| crystal | symmetry | method | result |
|---|---|---|---|
| BiRuO4 | C2/c, no. 15 | DFT-r2SCAN | absolute value of the nuclear quadrupole coupling constant of ruthenium 35.1 MHz; frequency of the uppermost Ru NQR line 10.4 MHz |
| Mg2PdAl | P63/mmc | DFT-r2SCAN | absolute value of the nuclear quadrupole coupling constant of palladium 28.5 MHz; frequency of the uppermost Pd NQR line 8.55 MHz; electric field gradient V_zz at Al 4.50 ×10²¹ V/m²; asymmetry parameter η of the Al EFG tensor 0.00; absolute value of the nuclear quadrupole coupling constant of aluminum 15.9 MHz; frequency of the uppermost Al NQR line 4.78 MHz |